Calculated properties

When SrCoZnP (P4/nmm) is calculated with r²SCAN+rVV10, the interband ε2 at 0.5 eV is 37, the interband ε2 at 0.75 eV is 47, the interband ε2 at 1 eV is 34, the interband ε2 at 1.25 eV is 22, the interband ε2 at 1.5 eV is 13 and the interband ε2 at 2 eV is 8.6.

We ran r²SCAN+rVV10 on the yttrium bismuth antimonide Y2BiSb (R-3m) and found that its interband ε2 at 3 eV is 13 and its interband ε2 at 5 eV is 9.1.

We ran r2SCAN on intermetallic Ir2ZnGa2 (P4/mbm) and found that its interband ε2 at 0.5 eV is 61, its interband ε2 at 0.75 eV is 41, its interband ε2 at 1 eV is 22, its interband ε2 at 1.25 eV is 16, its interband ε2 at 1.5 eV is 19 and its interband ε2 at 2 eV is 14.

We ran r2SCAN on Ca7SnGe2N2 (Cmmm) and found that its interband ε2 at 3 eV is 9.3 and its interband ε2 at 5 eV is 5.7.

We ran r2SCAN on the platinum rhodium sulfide PtRh2S4 (Fd-3m) and found that its interband ε2 at 0.5 eV is 39, its interband ε2 at 0.75 eV is 14, its interband ε2 at 1 eV is 5.2, its interband ε2 at 1.25 eV is 5.8, its interband ε2 at 1.5 eV is 9.5 and its interband ε2 at 2 eV is 19.

When intermetallic MgTi (Cmme) is calculated with r2SCAN, the interband ε2 at 3 eV is 14 and the interband ε2 at 5 eV is 6.1.

When intermetallic CaAg6Sn6 (Immm) is calculated with r2SCAN, the interband ε2 at 0.5 eV is 122, the interband ε2 at 0.75 eV is 66, the interband ε2 at 1 eV is 46, the interband ε2 at 1.25 eV is 37, the interband ε2 at 1.5 eV is 36 and the interband ε2 at 2 eV is 26.

We ran r2SCAN on Hg2(HF2)F4 (C2/m) and found that its interband ε2 at 3 eV is 1.3 and its interband ε2 at 5 eV is 1.6.

When AuRh2S4 (Fd-3m) is calculated with r2SCAN, the interband ε2 at 0.5 eV is 11, the interband ε2 at 0.75 eV is 6.1, the interband ε2 at 1 eV is 3.1, the interband ε2 at 1.25 eV is 4.1, the interband ε2 at 1.5 eV is 11 and the interband ε2 at 2 eV is 12.

We ran r2SCAN on the praseodymium copper germanide PrCuGe2 (Cmcm) and found that its interband ε2 at 3 eV is 14 and its interband ε2 at 5 eV is 9.0.

We ran r2SCAN on the platinum gallium chromium oxide Pt2GaCrO8 (Cmmm) and found that its interband ε2 at 0.5 eV is 16, its interband ε2 at 0.75 eV is 14, its interband ε2 at 1 eV is 4.3, its interband ε2 at 1.25 eV is 2.7, its interband ε2 at 1.5 eV is 2.7 and its interband ε2 at 2 eV is 2.5.

We ran r²SCAN+rVV10 on AuSbTe2 (R-3m) and found that its interband ε2 at 0.5 eV is 21, its interband ε2 at 0.75 eV is 75, its interband ε2 at 1 eV is 46, its interband ε2 at 1.25 eV is 74, its interband ε2 at 1.5 eV is 72 and its interband ε2 at 2 eV is 33.

We ran r2SCAN on intermetallic Rh2IrZn (P4/mmm) and found that its interband ε2 at 3 eV is 17 and its interband ε2 at 5 eV is 5.9.

When intermetallic TiPt6In (P4/mmm) is calculated with r2SCAN, the interband ε2 at 0.5 eV is 16, the interband ε2 at 0.75 eV is 30, the interband ε2 at 1 eV is 42, the interband ε2 at 1.25 eV is 50, the interband ε2 at 1.5 eV is 39 and the interband ε2 at 2 eV is 39.

We ran r2SCAN on the calcium lanthanum palladium antimonide CaLa2Pd4Sb3 (P-4m2) and found that its interband ε2 at 0.5 eV is 31, its interband ε2 at 0.75 eV is 24, its interband ε2 at 1 eV is 19, its interband ε2 at 1.25 eV is 17, its interband ε2 at 1.5 eV is 22 and its interband ε2 at 2 eV is 17.

We ran r2SCAN on the chromium aluminum boride Cr2AlB2 (P4/mbm) and found that its interband ε2 at 3 eV is 15 and its interband ε2 at 5 eV is 15.

We ran r2SCAN on intermetallic CaY2Ag3In3 (Amm2) and found that its interband ε2 at 3 eV is 14 and its interband ε2 at 5 eV is 4.1.

When Ca8As5P (I-4) is calculated with r²SCAN+rVV10, the interband ε2 at 0.5 eV is 47, the interband ε2 at 0.75 eV is 10, the interband ε2 at 1 eV is 5.8, the interband ε2 at 1.25 eV is 5.5, the interband ε2 at 1.5 eV is 1.7 and the interband ε2 at 2 eV is 0.29.

When intermetallic Mg3Ni4Sn2 (P-3m1) is calculated with r2SCAN, the interband ε2 at 3 eV is 15 and the interband ε2 at 5 eV is 9.4.

When intermetallic Sc4Pd3Sn (R-3m) is calculated with r2SCAN, the interband ε2 at 3 eV is 7.0 and the interband ε2 at 5 eV is 12.

When Zr2Se2S (C2/m) is calculated with r2SCAN, the interband ε2 at 0.5 eV is 7.2, the interband ε2 at 0.75 eV is 18, the interband ε2 at 1 eV is 22, the interband ε2 at 1.25 eV is 15, the interband ε2 at 1.5 eV is 7.9 and the interband ε2 at 2 eV is 4.3.

We ran r2SCAN on intermetallic Au8In3Ga2 (C2/m) and found that its interband ε2 at 3 eV is 7.3 and its interband ε2 at 5 eV is 4.2.

When Cr2SiB2 (Cmmm) is calculated with r2SCAN, the interband ε2 at 0.5 eV is 21, the interband ε2 at 0.75 eV is 20, the interband ε2 at 1 eV is 22, the interband ε2 at 1.25 eV is 17, the interband ε2 at 1.5 eV is 20 and the interband ε2 at 2 eV is 33.

When intermetallic Sc2CoIn8 (P4/mmm) is calculated with r2SCAN, the interband ε2 at 3 eV is 16 and the interband ε2 at 5 eV is 8.1.

We ran r2SCAN on the strontium iridium gallium silicide SrIr2GaSi (P4/nmm) and found that its interband ε2 at 3 eV is 13 and its interband ε2 at 5 eV is 4.7.

When Fr2Te2Se3 (C2/m) is calculated with r²SCAN+rVV10, the interband ε2 at 3 eV is 6.1 and the interband ε2 at 5 eV is 2.3.

When the yttrium indium telluride Y5InTe4 (I4/m) is calculated with r²SCAN+rVV10, the interband ε2 at 3 eV is 5.8 and the interband ε2 at 5 eV is 7.7.

We ran r2SCAN on intermetallic Zr3PdPt2Al3 (P-62m) and found that its interband ε2 at 0.5 eV is 11, its interband ε2 at 0.75 eV is 29, its interband ε2 at 1 eV is 35, its interband ε2 at 1.25 eV is 25, its interband ε2 at 1.5 eV is 26 and its interband ε2 at 2 eV is 32.

When intermetallic Cu2AuZn2 (P4/mbm) is calculated with r2SCAN, the interband ε2 at 0.5 eV is 56, the interband ε2 at 0.75 eV is 52, the interband ε2 at 1 eV is 37, the interband ε2 at 1.25 eV is 25, the interband ε2 at 1.5 eV is 15 and the interband ε2 at 2 eV is 20.

We ran r2SCAN on intermetallic Mg5Bi (Cmmm) and found that its interband ε2 at 3 eV is 8.8 and its interband ε2 at 5 eV is 2.0.

We ran r2SCAN on CrB-type ThCo and found that its interband ε2 at 0.5 eV is 35, its interband ε2 at 0.75 eV is 49, its interband ε2 at 1 eV is 42, its interband ε2 at 1.25 eV is 36, its interband ε2 at 1.5 eV is 36 and its interband ε2 at 2 eV is 31.

When BaZrAs2 (R-3m) is calculated with r²SCAN+rVV10, the interband ε2 at 3 eV is 8.6 and the interband ε2 at 5 eV is 9.9.